Computed values

At the r2SCAN meta-GGA level, MgHfCo2 (P4/mmm) shows an average Mg Bader charge of 1.57 e, an average Hf Bader charge of 1.23 e and an average Co Bader charge of -1.40 e.
At the r2SCAN meta-GGA level, BaLaMg6 (Amm2) shows a ⟨V_Bader⟩(Ba) of 31.7 Å3, a ⟨V_Bader⟩(La) of 32.8 Å3 and a ⟨V_Bader⟩(Mg) of 29.3 Å3.
At the r2SCAN meta-GGA level, Ru3TiO8 (Immm) shows an average Ti Bader charge of 2.34 e, an average Ru Bader charge of 1.91 e and an average O Bader charge of -1.01 e.
At the r2SCAN shifted to the HSE06 gap level, PuPtPb2O6 (C2/m) shows a long-wavelength limit of the optical refractive index n_∞ of 2.86, a high-frequency relative permittivity of 8.16, a RI at 589 nm of 3.17, an optical anisotropy Δn in the long-wavelength limit of 0.101, a Δn at 589 nm of 0.649 and a threshold energy for direct absorption of 1 per micrometer of 1.50 eV.
At the r2SCAN+rVV10 level, KHBr (C2/m) shows an E above hull of 45 meV/atom, an E_coh per atom of 2.86 eV atom⁻¹ and a ρ_calc of 2.33 g cm⁻³.
At the r2SCAN meta-GGA level, Ga17In2 (R-3m) shows a ⟨V_Bader⟩(In) of 22.2 Å3 and a ⟨V_Bader⟩(Ga) of 19.1 Å3.
According to r2SCAN meta-GGA, AgGe2SiP4 (Fmm2) has a reflectance at a wavelength of 450 nm of 39 %, a reflectance at a wavelength of 550 nm of 36 %, a reflectance at a wavelength of 633 nm of 36 % and a reflectance at a wavelength of 650 nm of 36 %.
At the r2SCAN meta-GGA level, La2AgGa7 (P-4m2) shows a reflectance at a wavelength of 450 nm of 61 %, a reflectance at a wavelength of 550 nm of 61 %, a reflectance at a wavelength of 633 nm of 61 % and a reflectance at a wavelength of 650 nm of 61 %.
At the r2SCAN meta-GGA level, BiInPd5 (P4/mmm) shows an occupation n_6s per Bi atom of 1.7, an occupied Bi 6s band center relative to the Fermi level of -11.69 eV, an occupation n_6p per Bi atom of 3.2 and an occupied Bi 6p band center relative to the Fermi level of -3.67 eV.
At the HSE06 hybrid DFT level, MgCdS2 (P3m1) shows a calculated band gap E_g of 2.70 eV.
According to r2SCAN meta-GGA, Ga3ZnNi4Sc2 (P-4m2) has an occupation n_3d per Sc atom of 1.8, an occupied Sc 3d band center relative to the Fermi level of -2.14 eV, an occupation n_3d per Ni atom of 8.9, an occupied Ni 3d band center relative to the Fermi level of -2.02 eV, an occupation n_3d per Zn atom of 9.9 and an occupied Zn 3d band center relative to the Fermi level of -7.56 eV.
At the r2SCAN meta-GGA level, Ba2SnF8 (C2/m) shows an effective electron mass in the b direction of 0.61 m_0, an electron effective mass m_e* at 28° from the (001) normal of 0.80 m_0 and an electron effective mass at 7° from [10−1] of 1.1 m_0.